compound  case  functional  remark  minimum bond length from adsorbed-species titanium to surface aluminum [Å]  minimum bond length from adsorbed-species carbon to surface aluminum [Å]  minimum bond length from adsorbed-species nitrogen to surface aluminum [Å]  length of the longest Ti-N bond within the adsorbed species [Å]  length of the longest C-N bond within the adsorbed species [Å]
Ti(CH3NCH2)(N(CH3)2) adsorbed on Al-terminated Al3Ti(110) precovered with 8.6 C per nm²  periodic surface cell of 1.4 square nanometres  rev-vdW-DF2  the surface itself rearranges; the layer rearranges into a higher form than its reference, and a lower one may exist; the layer has a lower arrangement that the search missed; may include a further rebuilding of the surface  2.58  2.04  1.93  2.23  1.49